First-principles data

MgO (magnesium oxide), H interstitial complexed with the H interstitial, charge +1, spin 1/2, about D2h symmetry, nucleus: O with 6 Mg at 2.09 to 2.11 Å, 2.75 Å from the atom with the most spin, mean of 2 alike by DD-PBE0 on HSE06 geometries (remark: this charge is never the stable one) => ¹⁷O isotropic hyperfine coupling constant -7.82 MHz, anisotropic ¹⁷O hyperfine coupling constant b (A∥ = a + 2b) -1.53 MHz, CQ(¹⁷O) 0.39 MHz, net unpaired spin inside the atomic Voronoi polyhedron 0.009 electrons
the reaction Ta(CH3)3Cl2* + Al(CH3)3* → Al(CH3)3Cl* + Ta(CH3)3Cl* on Al-terminated Al3Ta(110) by optB88-vdW//rev-vdW-DF2 (remark: the same calculation in rev-vdW-DF2 missed its lab check; an adsorbed state has a lower form, perhaps behind a barrier; DFT didn't follow the whole path) => ΔE‡ from the separately adsorbed reactants 0.34 eV
amorphous InGaZnO_x (In/Ga/Zn molar ratio 2/2/1), Ga atom (neighbours O at 1.84, 1.92, 1.95, 2.02 and 2.17 Å; nearest metal Zn at 3.08 Å; 2.49 Å from the defect) at interstitial H (charge +1; as a hydroxyl; nearest metals Ga at 2.5 Å, Zn at 2.6 Å, In at 2.8 Å, In at 2.8 Å and In at 3.0 Å) by r²SCAN ΔSCF (remark: not checked against measurements; a learned potential made the glass; without the cell's charged background, about 0.2 eV higher per unit of positive charge) => Ga 2p core-level shift (CLS) from the mean Ga binding energy in the pristine film 0.42 eV
bare p(2x2) Si(100) slab with buckled Si–Si dimers, band of the rock of CH3 bonded to N (mixed with the antisymmetric deformation of CH3 bonded to N; the highest in wavenumber of 3 such; one mode per cell) at the reacting site after the step SiMe3(NMe2) → SiMe3* + NMe2*, 1.2 nm² cell by rev-vdW-DF2 (remark: not checked against measurements; the product may have lower forms) => per-cell infrared absorption intensity for light polarized normal to the surface 6.7 km/mol
CH₃CHCHC* → CH₂CHCHC* + H* on Al/Sc-terminated Al₃Sc(111) by optB88-vdW//rev-vdW-DF2 (remark: the same calculation in rev-vdW-DF2 missed its lab check) => activation barrier relative to the adsorbed reactant 0.85 eV
SiF₃CH₃(ads) → SiF₂CH₃(ads) + F(ads) on the Ir(111) surface by RPBE//rev-vdW-DF2 (remark: the reactant is unbound in this method, so this means little) => activation barrier relative to the adsorbed reactant 1.51 eV
aqueous-phase reaction of F⁻ with the zirconium silicate model cluster Si(OH)₃–OZr(OH)₃ that breaks the Si–O bond, 3 further explicit waters, etchant at 1 mol/L, associative path by PBE0-D3(BJ)/SMD//B3LYP-D4 (remark: this method missed its lab check; the metal has fewer neighbors than in many solids, so may react far more easily than its film; the metal may hold too few waters; forms with a further bridge, which can be much lower, were left out) => overall free-energy barrier ΔG‡ (25 °C, largest climb from the reactants or any earlier minimum) 77.0 kJ mol⁻¹, base-10 logarithm of the per-bond Eyring rate in s⁻¹ at 25 °C and an etchant concentration of 1 mol L⁻¹ -0.7
Al(C₂H₅)* on γ-TiAl(110) with Al termination by optB88-vdW//rev-vdW-DF2 (remark: the same calculation in rev-vdW-DF2 missed its lab check) => formation energy relative to Al(s), CH₄(g) and H₂(g) 0.36 eV
amorphous WO₃ with 4.1 OH/nm² (model of the native oxide on W), reaction O-H* + HfI4 → O-HfI3* + HI, 1.46 nm² cell, gas at 10 Pa by transition-state theory on rev-vdW-DF2//r²SCAN+rVV10 (remark: this method missed its lab check on sticking probabilities; one patch of a glass that a learned potential made) => activation energy for reaction out of the adsorbed state from the Arrhenius equation at 250 °C 0.47 eV, log10 k_fwd (k_fwd in s⁻¹, adsorbed reactant) at 250 °C 7.9, decadic logarithm of the reverse reaction rate constant, k in s⁻¹, at 250 °C 6.3, log10 γ (γ = reaction probability per collision) at 250 °C -0.7
O interstitial in 1:1:4 (In:Ga:Zn) amorphous In-Ga-Zn oxide, charge 0, as a peroxide ion, with O bonded to Zn at 1.94 Å, Zn at 1.94 Å, In at 2.54 Å, and O bonded to In at 2.12 Å, Zn at 2.21 Å by r2SCAN (remark: a learned potential made the glass) => oxygen–oxygen bond length 1.502 Å, highest defect-mode frequency in the harmonic, fixed-host approximation 847 cm-1, average net Bader charge on that O -0.71 e
gaseous MeCp⁺, triplet, cation of: methylcyclopentadienyl radical by r²SCAN-D4//ωB97X-D3(BJ) (remark: the singlet is spin-contaminated, so the true gap may differ much; a ground state's spin is unsure) => singlet–triplet electronic energy gap (ES − ET) 0.09 eV
I2 on hydroxylated α-Al₂O₃(0001) with 15.3 bridging OH per nm², coverage 0.73 per nm², intact by r²SCAN+rVV10 (remark: not checked against measurements) => energy of adsorption, negative when adsorption is favorable -0.81 eV